Simulation summary

IrLaSr (P3m1) / PET-MAD-S 1.6 (machine-learned potential) / lowest optical phonon frequency at Γ (imaginary shown as negative): 78.14 cm^-1
OSbYZn (R-3m) / PBEsol / lowest optical phonon frequency at Γ (imaginary shown as negative): 45.75 cm^-1
Al2O3 (R3m), +1.5% biaxial strain in the (0001) plane / PBEsol / lowest optical phonon frequency at Γ (imaginary shown as negative): 219.9 cm^-1 / lattice thermal conductivity (κ_xx + κ_yy + κ_zz)/3 at 300 K: 16.06 W m⁻¹ K⁻¹ / phonon thermal conductivity κ_ph in the plane normal to c at 300 K: 15.71 W m⁻¹ K⁻¹ / c-axis component of the lattice thermal conductivity tensor at 300 K: 16.77 W m⁻¹ K⁻¹ / average lattice thermal conductivity of the isotopically pure crystal at 300 K: 16.07 W m⁻¹ K⁻¹ [experiment: unstrained Al2O3 (corundum, R-3c): thermal conductivity = 0.3 W/(cm K) (in the basal plane, 298 K); unstrained Al2O3 (sapphire, R-3c): thermal conductivity = 0.4 W/(cm K) (single crystal, along c, 300 K); unstrained Al2O3 (α, R-3c): thermal conductivity = 35 W/(m K) (ceramic, 273 K)]
chalcopyrite AgAlSe2, at 1 GPa / PBEsol / lowest optical phonon frequency at Γ (imaginary shown as negative): 20.14 cm^-1
Al2Ti3W (P-3m1) / PET-MAD-S 1.6 (machine-learned potential) / lowest optical phonon frequency at Γ (imaginary shown as negative): 96.46 cm^-1
SSbZr2 (R3m) / PBEsol / lowest optical phonon frequency at Γ (imaginary shown as negative): 144.6 cm^-1 / e-ph resistivity at 300 K (I ∥ ab): 30.04 μΩ·cm / phonon-limited electrical resistivity ρ_c at 300 K: 30.50 μΩ·cm / electron-phonon mass enhancement parameter λ: 0.583 / electron mean free path at 300 K: 4.566 nm
Cs2F5OSb (I4mm) / PBEsol / lowest optical phonon frequency at Γ (imaginary shown as negative): 28.04 cm^-1 / average high-frequency dielectric constant: 2.225 / polarization-averaged long-wavelength refractive index: 1.492 / refractive index difference n_e − n_o: 0.013
4H-Ge (P63/mmc) / GFN1-xTB (tight binding) / lowest optical phonon frequency at Γ (imaginary shown as negative): 41.63 cm^-1
Ir2LiZr (P4/mmm) / HSE06 / lowest optical phonon frequency at Γ (imaginary shown as negative): 91.78 cm^-1
As2Ga3P2Sb (P3m1), at 4 GPa / GFN1-xTB (tight binding) / lowest optical phonon frequency at Γ (imaginary shown as negative): -40.46 cm^-1
β-O2Pt (Pnnm), -4.5% uniaxial strain along [001] / r2SCAN / lowest optical phonon frequency at Γ (imaginary shown as negative): 176.3 cm^-1
ordered PbSe0.5Te0.5 (P4/nmm), +2.4% biaxial strain in the (001) plane / r2SCAN / lowest optical phonon frequency at Γ (imaginary shown as negative): -62.85 cm^-1
Ag2Cl4CsTl (P2/m) / PBEsol / lowest optical phonon frequency at Γ (imaginary shown as negative): 18.44 cm^-1 / average high-frequency dielectric constant: 4.467 / polarization-averaged long-wavelength refractive index: 2.114
O5SSbScZn2 (P1) / r2SCAN / lowest optical phonon frequency at Γ (imaginary shown as negative): 90.16 cm^-1 / average high-frequency dielectric constant: 4.962 / polarization-averaged long-wavelength refractive index: 2.228
InN3Sc2 (Immm), at 10 GPa / PET-OMat-S (machine-learned potential) / lowest optical phonon frequency at Γ (imaginary shown as negative): 153.7 cm^-1 / lattice thermal conductivity (κ_xx + κ_yy + κ_zz)/3 at 300 K: 18.02 W m⁻¹ K⁻¹ / average lattice thermal conductivity of the isotopically pure crystal at 300 K: 18.04 W m⁻¹ K⁻¹
Sb2Te3 (I41md) / PET-OMat-S (machine-learned potential) / lowest optical phonon frequency at Γ (imaginary shown as negative): -34.37 cm^-1